Computed values

Q: What does DFT-r2SCAN give for Pd3AgAu4 [C2/m]?
A: The bare plasma frequency ω_pl is 5.95 eV, the root-mean-square Fermi velocity is 8.35 ×10⁵ m/s, the resistivity–mean free path product (ρλ) is 12.5 ×10⁻¹⁶ Ω m², the minimum plasma energy ħω_p is 4.89 eV, the largest principal plasma frequency is 6.55 eV and the ρλ along the most favorable axis is 9.41 ×10⁻¹⁶ Ω m².

Q: What does DFT-r2SCAN give for cubic intermetallic Mg₂IrPt [Fm-3m]?
A: The bare plasma frequency ω_pl is 7.10 eV, the root-mean-square Fermi velocity is 9.73 ×10⁵ m/s and the resistivity–mean free path product (ρλ) is 9.80 ×10⁻¹⁶ Ω m².

Task: estimate the DFT-r2SCAN result for MgAg8 [I4/mmm].
Answer: bare plasma frequency ω_pl 7.90 eV, root-mean-square Fermi velocity 12.5 ×10⁵ m/s, resistivity–mean free path product (ρλ) 10.4 ×10⁻¹⁶ Ω m², minimum plasma energy ħω_p 7.86 eV, largest principal plasma frequency 7.98 eV and ρλ along the most favorable axis 10.1 ×10⁻¹⁶ Ω m²

Task: estimate the DFT-r2SCAN result for orthorhombic Ge2 Ir1 La5 N1 [Cmc2₁].
Answer: bare plasma frequency ω_pl 1.19 eV, root-mean-square Fermi velocity 1.54 ×10⁵ m/s, resistivity–mean free path product (ρλ) 58.7 ×10⁻¹⁶ Ω m², minimum plasma energy ħω_p 0.96 eV, largest principal plasma frequency 1.37 eV and ρλ along the most favorable axis 46.4 ×10⁻¹⁶ Ω m²

Task: estimate the DFT-r2SCAN result for SrFe3Si2 [P63/mmc].
Answer: bare plasma frequency ω_pl 4.34 eV, root-mean-square Fermi velocity 5.11 ×10⁵ m/s, resistivity–mean free path product (ρλ) 14.9 ×10⁻¹⁶ Ω m², minimum plasma energy ħω_p 1.15 eV, largest principal plasma frequency 5.25 eV and ρλ along the most favorable axis 10.3 ×10⁻¹⁶ Ω m²

Task: estimate the DFT-r2SCAN result for orthorhombic intermetallic Sc₆RuGa₅ [Cmmm].
Answer: bare plasma frequency ω_pl 2.23 eV, root-mean-square Fermi velocity 3.15 ×10⁵ m/s, resistivity–mean free path product (ρλ) 33.8 ×10⁻¹⁶ Ω m², minimum plasma energy ħω_p 2.00 eV, largest principal plasma frequency 2.41 eV and ρλ along the most favorable axis 29.5 ×10⁻¹⁶ Ω m²

Q: What does DFT-r2SCAN give for cubic intermetallic HfPdAgZn [F-43m]?
A: The bare plasma frequency ω_pl is 5.01 eV, the root-mean-square Fermi velocity is 5.36 ×10⁵ m/s and the resistivity–mean free path product (ρλ) is 11.1 ×10⁻¹⁶ Ω m².

Task: estimate the DFT-r2SCAN result for Ag3ScSb3Se8 [R-3m].
Answer: bare plasma frequency ω_pl 2.81 eV, root-mean-square Fermi velocity 5.36 ×10⁵ m/s, resistivity–mean free path product (ρλ) 35.2 ×10⁻¹⁶ Ω m², minimum plasma energy ħω_p 2.46 eV, largest principal plasma frequency 2.96 eV and ρλ along the most favorable axis 32.4 ×10⁻¹⁶ Ω m²